DFT results

When SO2 (space group P212121) is calculated with HSE06+D3, the cell length b is 5.944 Å, the D_calc is 1.882 g/cm^3, the average nearest-neighbor distance is 1.422 Å, the distance from sulfur to the closest atom in its first coordination shell is 1.421 Å and the distance from S to its farthest first-shell neighbor is 1.424 Å. Experimentally, SO2 (phase not stated) has a density of 1.9 g/cm³.
When W2ZrO8 (space group C2/m) is calculated with rVV10, the cell length b is 5.986 Å, the D_calc is 5.513 g/cm^3, the average nearest-neighbor distance is 1.816 Å and the β (conventional cell) is 90.07 deg. Measurements on W2ZrO8 (P213) find a density of 5.08 g/cm³.
We ran PBEsol on Ag3SnF7 (space group Cm) (at 4 GPa) and found that its cell length b is 7.156 Å, its unit cell dimension c is 6.031 Å, its D_calc is 6.612 g/cm^3, its average nearest-neighbor distance is 2.115 Å, its distance from Ag to its farthest first-shell neighbor is 2.605 Å and its relative volume change is -7.499 %.
We ran r2SCAN on Ag3ZrF7 (space group Cm) (remark: doubtful: two programs disagree under PBEsol) and found that its cell length b is 7.616 Å.
We ran HSE06+D3 on PNO2F6 (space group C2/m) (under 1 GPa pressure) and found that its cell length b is 5.607 Å, its unit cell dimension c is 4.839 Å, its D_calc is 2.728 g/cm^3 and its average nearest-neighbor distance is 1.464 Å.
When Nb2O5 (space group Fdd2) is calculated with PBEsol, the cell length b is 21.77 Å, the D_calc is 2.615 g/cm^3 and the average nearest-neighbor distance is 1.794 Å. As measured, Nb2O5 (phase not stated) has a density of 4.548 g/cm³ (293 K).
We ran r2SCAN on GaAlFe4B4 (space group C2/m) (remark: doubtful: two programs disagree under PBEsol) and found that its cell length b is 5.740 Å and its average distance between Ga and its 2 nearest neighbours is 2.264 Å.
We ran r2SCAN on CdZn2MgS2Se2 (space group Pm) and found that its cell length b is 4.026 Å, its D_calc is 4.353 g/cm^3, its average nearest-neighbor distance is 2.415 Å, its β (conventional cell) is 110.2 deg, its distance from zinc to the closest atom in its first coordination shell is 2.342 Å and its distance from Zn to its farthest first-shell neighbor is 2.485 Å.
We ran HSE06+D3 on HOF (space group P212121) and found that its cell length b is 4.802 Å, its D_calc is 1.984 g/cm^3 and its average nearest-neighbor distance is 1.134 Å.